Au₂AgAl [R-3m, no. 166] was studied in DFT (LDA), where its volume equals 16.2 Å³ per atom.

Within DFT-PBEsol, Rb2Cd2F4BrCl [I4mm] (at 2 GPa) is found to have a volume of 20.8 Å³ per atom.